DFT results

* Hf$_{2}$Ni$_{2}$Pd in P4/mbm: r2SCAN meta-GGA colour CIELAB (L*) 78, colour CIELAB (a*) 0.00, colour CIELAB (b*) 8, colour CIELAB (C*) 8